Sc5MgZn3 in P63/mcm was studied in r2SCAN, where its Zn quadrupolar coupling constant CQ (absolute value) equals 7.54 MHz and its highest zero-field quadrupole resonance frequency of the Zn nuclei equals 2.00 MHz.
magnesium chromium iodide (Mg2CrI6) in No. 12 was studied in r2SCAN+U+rVV10, where its Cr quadrupolar coupling constant CQ (absolute value) equals 21.7 MHz and its highest zero-field quadrupole resonance frequency of the Cr nuclei equals 10.9 MHz.
Na2GeTeO6 in No. 163 was studied in r2SCAN, where its Ge quadrupolar coupling constant CQ (absolute value) equals 3.95 MHz, its highest zero-field quadrupole resonance frequency of the Ge nuclei equals 0.658 MHz, its electric field gradient (EFG) Vzz at tellurium nuclei equals 2.09 ×10²¹ V/m², its quadrupole asymmetry parameter for tellurium equals 0.00, its electric field gradient (EFG) Vzz at oxygen nuclei equals 10.7 ×10²¹ V/m² and its quadrupole asymmetry parameter for oxygen equals 0.76.
Ba3LaBi2O9 in P-3m1 was studied in r2SCAN, where its Bi quadrupolar coupling constant CQ (absolute value) equals 48.0 MHz and its highest zero-field quadrupole resonance frequency of the Bi nuclei equals 8.00 MHz.
Within r2SCAN, Sc2TaPt9 intermetallic in No. 123 is found to have a Ta quadrupolar coupling constant CQ (absolute value) of 245 MHz and a highest zero-field quadrupole resonance frequency of the Ta nuclei of 52.5 MHz.
calcium copper fluoride (CaCu2F8) in No. 97 was studied in r2SCAN, where its Cu quadrupolar coupling constant CQ (absolute value) equals 129 MHz, its highest zero-field quadrupole resonance frequency of the Cu nuclei equals 64.3 MHz, its electric field gradient (EFG) Vzz at fluorine nuclei equals 20.6 ×10²¹ V/m² and its quadrupole asymmetry parameter for fluorine equals 0.12.
Within r2SCAN+U, cesium potassium uranium fluoride (CsK2UF8) in No. 139 is found to have a K quadrupolar coupling constant CQ (absolute value) of 0.949 MHz, a highest zero-field quadrupole resonance frequency of the K nuclei of 0.475 MHz, an electric field gradient (EFG) Vzz at fluorine nuclei of 5.82 ×10²¹ V/m² and a quadrupole asymmetry parameter for fluorine of 0.06.
Within r2SCAN, ZnPtAsO6 in No. 163 is found to have an As quadrupolar coupling constant CQ (absolute value) of 24.8 MHz, a highest zero-field quadrupole resonance frequency of the As nuclei of 12.4 MHz, an electric field gradient (EFG) Vzz at oxygen nuclei of -12.0 ×10²¹ V/m², a quadrupole asymmetry parameter for oxygen of 0.40, an O quadrupolar coupling constant CQ (absolute value) of 7.40 MHz and a highest zero-field quadrupole resonance frequency of the O nuclei of 2.16 MHz.
Within r2SCAN, tantalum molybdenum boride (TaMo2B4) in No. 71 is found to have a Mo quadrupolar coupling constant CQ (absolute value) of 1.73 MHz and a highest zero-field quadrupole resonance frequency of the Mo nuclei of 0.513 MHz.
cesium barium iodide (CsBa2I5) in No. 71 was studied in r2SCAN+rVV10, where its Ba quadrupolar coupling constant CQ (absolute value) equals 25.7 MHz and its highest zero-field quadrupole resonance frequency of the Ba nuclei equals 14.0 MHz.
Mg2Au3Bi intermetallic in No. 123 was studied in r2SCAN, where its Bi quadrupolar coupling constant CQ (absolute value) equals 114 MHz and its highest zero-field quadrupole resonance frequency of the Bi nuclei equals 18.9 MHz.
Within r2SCAN, LaMgAu2Zn in I-4m2 is found to have a Mg quadrupolar coupling constant CQ (absolute value) of 4.59 MHz, a highest zero-field quadrupole resonance frequency of the Mg nuclei of 1.38 MHz, an electric field gradient (EFG) Vzz at zinc nuclei of -2.73 ×10²¹ V/m², a quadrupole asymmetry parameter for zinc of 0.00, a Zn quadrupolar coupling constant CQ (absolute value) of 8.05 MHz and a highest zero-field quadrupole resonance frequency of the Zn nuclei of 2.42 MHz.